| Formula | System | Theory | Remark | ΔE_rxn for the ligand-uptake step [eV] |
|---|---|---|---|---|
| surface-fluorinated α-Al₂O₃(0001), 10.2 F nm⁻² | reaction Al(CH3)2* + F* + CH4(g) → Al(CH3)3* + HF(g) at a top Al atom (originally bonded to 3 F and 3 O), restructured surface, 1.37 nm² supercell | HSE06-D3(BJ)//r²SCAN+rVV10 | not checked against measurements; a state may be metastable; the starting site has a lower form; the surface has many rebuilt forms, and lower ones may exist | 2.01 |
| NiCl₂ (101̄4) surface | reaction Ni* + Cl* + CF3COOH(g) → Ni(CF3COO)* + HCl(g) at a top Ni atom (originally bonded to 5 Cl), cell area 1.44 nm² | RPBE//r²SCAN+rVV10 | not checked against measurements | 0.78 |
| fluorinated (1̄11) surface of monoclinic HfO₂ with 18.3 F atoms per nm² | reaction Hf* + F* + SiH4(g) → HfH* + SiH3F(g) at a top Hf atom (originally bonded to already come out onto the surface, 6.3 Å from its site, and has 6 F), restructured surface, 1.31 nm² supercell | rev-vdW-DF2//r²SCAN+rVV10 | not checked against measurements; the surface has many rebuilt forms, and lower ones may exist; the surface is metastable, as it has a lower form | 1.23 |
| LiF (100) surface | reaction Li* + NMe3(g) → Li(NMe3)* at a top Li atom (originally bonded to 5 F), cell area 1.18 nm² | HSE06-D3(BJ)//r²SCAN+rVV10 | not checked against measurements | -0.69 |
| sixfold-coordinated site on ScF₃(100) | reaction Sc(acac)* + F* + Sn(acac)2(g) → Sc(acac)2* + SnF(acac)(g) at a top Sc atom (originally bonded to 6 F), cell area 1.62 nm² | RPBE//r²SCAN+rVV10 | not checked against measurements; a state may be metastable; crowded by its periodic images | 0.70 |
| LaCl₃ (101̄0) surface | reaction La* + THF(g) → La(THF)* at a top La atom (originally bonded to 8 Cl), cell area 1.96 nm² | ωB97M-V//r²SCAN+rVV10 | not checked against measurements | -1.36 |
| (100)-oriented β-ZrF₄ surface | reaction Zr* + PMe3(g) → Zr(PMe3)* at a top Zr atom (originally bonded to 6 F), cell area 1.54 nm² | ωB97M-V//r²SCAN+rVV10 | not checked against measurements | -1.60 |
| InF₃ (011̄2) surface | reaction In* + F* + Si(CH3)3(OCH3)(g) → In(OCH3)* + SiF(CH3)3(g) at a top In atom (originally bonded to 6 F), cell area 1.17 nm² | HSE06-D3(BJ)//r²SCAN+rVV10 | not checked against measurements | -0.42 |
| LaF₃ (0001) surface | reaction La(NH3)* + NH3(g) → La(NH3)2* at a top La atom (originally bonded to 9 F), cell area 1.33 nm² | RPBE//r²SCAN+rVV10 | not checked against measurements; a state may be metastable | 0.48 |
| adsorbate-free rutile-type SnO₂(110) | reaction Sn(acac)2* + Hacac(g) → Sn(acac)3* + H* (on O) at a top Sn atom (originally bonded to 5 O), cell area 1.29 nm² | HSE06-D3(BJ)//r²SCAN+rVV10 | not checked against measurements; a state may be metastable; crowded by its periodic images; sensitive to the slab's thickness | -0.55 |
| bare bixbyite-type In₂O₃(111) | reaction In* + CF3COOH(g) → In(CF3COO)* + H* (on O) at a top In atom (originally bonded to 5 O), cell area 1.78 nm² | ωB97M-V//r²SCAN+rVV10 | not checked against measurements; a state may be metastable | -2.54 |
| HfF₄ (100) surface | reaction Hf(CF3COO)* + F* + CF3COOH(g) → Hf(CF3COO)2* + HF(g) at a top Hf atom (originally bonded to 6 F), cell area 1.52 nm² | RPBE//r²SCAN+rVV10 | not checked against measurements | 0.60 |
| fluorinated wurtzite ZnO (101̄0) surface with an F coverage of 11.9 nm⁻² | reaction Zn* + F* + CH3COOH(g) → Zn(CH3COO)* + HF(g) at a top Zn atom (originally bonded to 4 F and 1 O), cell area 1.34 nm² | r²SCAN+rVV10 | not checked against measurements; the surface is metastable, as it has a lower form | -0.44 |
| fluorinated (1̄11) surface of monoclinic ZrO₂ with 18.0 F atoms per nm² | reaction ZrH3* + F* + H2(g) → ZrH4* + HF(g) at a top Zr atom (originally bonded to already come out onto the surface, 6.4 Å from its site, and has 6 F), restructured surface, 1.33 nm² supercell | rev-vdW-DF2//r²SCAN+rVV10 | not checked against measurements; includes a rearrangement of the surface; the surface has many rebuilt forms, and lower ones may exist; the surface is metastable, as it has a lower form | 2.09 |
| HfF₄ (100) surface | reaction HfCl3* + F* + HCl(g) → HfCl4* + HF(g) at a top Hf atom (originally bonded to 6 F), cell area 1.52 nm² | ωB97M-V//r²SCAN+rVV10 | not checked against measurements; a state may be metastable | 0.83 |
| CdF₂ (111) surface | reaction Cd(CH3)* + F* + CH4(g) → Cd(CH3)2* + HF(g) at a top Cd atom (originally bonded to 7 F), cell area 1.50 nm² | rev-vdW-DF2//r²SCAN+rVV10 | not checked against measurements; a state may be metastable | 2.63 |
| YF₃ (010) surface | reaction Y* + F* + SiI4(g) → YI* + SiFI3(g) at a top Y atom (originally bonded to 8 F), cell area 1.66 nm² | HSE06-D3(BJ)//r²SCAN+rVV10 | not checked against measurements | -0.44 |
| SrF2(111) | reaction Sr* + F* + C2H6(g) → Sr(C2H5)* + HF(g) at a top Sr atom (originally bonded to 7 F), 1.29 nm² cell | rev-vdW-DF2//r²SCAN+rVV10 | not checked against measurements | 3.28 |
| adsorbate-free rutile-type TiO₂(110) | reaction Ti* + Hacnac(g) → Ti(acnac)* + H* (on O) (acnac = 4-iminopent-2-en-2-olate) at a top Ti atom (originally bonded to 5 O), cell area 1.15 nm² | HSE06-D3(BJ)//r²SCAN+rVV10 | not checked against measurements; a state may be metastable; sensitive to the slab's thickness | -1.96 |
| amorphous SiO2 with 4.1 F per nm² | reaction Si* + F* + HNMe2(g) → Si(NMe2)* + HF(g) at a top Si atom (originally bonded to 3 O and 1 F), 1.45 nm² cell | ωB97M-V//r²SCAN+rVV10 | not checked against measurements; a state may be metastable; one patch of a glass that a learned potential made | 0.67 |
| β-Si₃N₄(0001) (θ_F = 6.0 nm⁻², θ_NH = 6.0 nm⁻²) | reaction Si* + F* + H2(g) → SiH* + HF(g) at a top Si atom (originally bonded to 3 N and 1 F), cell area 1.50 nm² | ωB97M-V//r²SCAN+rVV10 | not checked against measurements | 1.49 |
| fluorinated β-Ga₂O₃ (010) surface with an F coverage of 11.6 nm⁻² | reaction Ga* + F* + CH3OH(g) → Ga(OCH3)* + HF(g) at a top Ga atom (originally bonded to 3 F and 2 O), cell area 1.37 nm² | HSE06-D3(BJ)//r²SCAN+rVV10 | not checked against measurements; the surface is metastable, as it has a lower form | -0.22 |
| 5-fold site of α-AlF₃(011̄2) | reaction Al* + F* + HCl(g) → AlCl* + HF(g) at a top Al atom (originally bonded to 5 F), cell area 1.92 nm² | RPBE//r²SCAN+rVV10 | not checked against measurements; a state may be metastable | 1.16 |
| ZnF₂ (110) surface | reaction Zn* + F* + SiI4(g) → ZnI* + SiFI3(g) at a top Zn atom (originally bonded to 5 F), cell area 1.65 nm² | RPBE//r²SCAN+rVV10 | not checked against measurements | -0.68 |